r²SCAN+rVV10 gives the barium indium bismuth antimonide BaIn2BiSb (P2_1/m) a shear modulus of elasticity of 19 GPa and a Young's modulus (Y) of 47 GPa. r²SCAN+U gives the copper nickel oxide CuNi2O3 (C2/m) a shear modulus of elasticity of 79 GPa and a Young's modulus (Y) of 208 GPa. r²SCAN predicts that the vanadium cobalt nickel silicide V3CoNi2Si3 (P2_1/c) has a shear modulus of elasticity of 100 GPa and a Young's modulus (Y) of 252 GPa. r²SCAN predicts that HfTiCrMn3 (R3m) has a shear modulus of elasticity of 89 GPa and a Young's modulus (Y) of 197 GPa. r²SCAN+U predicts that Mn3SiO8 (C2/c) has a shear modulus of elasticity of 163 GPa and a Young's modulus (Y) of 402 GPa. r²SCAN gives the bismuth osmium oxide Bi3OsO7 (P2_1) a shear modulus of elasticity of 59 GPa and a Young's modulus (Y) of 151 GPa. r²SCAN gives Ti11B18C2 (R-3m) a shear modulus of elasticity of 256.2 GPa and a Young's modulus (Y) of 578 GPa. r²SCAN gives HgGaTe2 (R-3m) a shear modulus of elasticity of 23 GPa and a Young's modulus (Y) of 61 GPa.